GFN1-xTB (tight binding) run on Ga₃NO₃ (P6₃/m), -2.4% (101̄0) biaxial strain finished: strain energy per atom = 7.653 meV atom⁻¹, average in-plane stress (tensile positive) = -3.672 GPa
MACE-MPA-0 (machine-learned potential) run on TiSnTe4 (Imma) finished: ΔHf = -0.4 eV atom⁻¹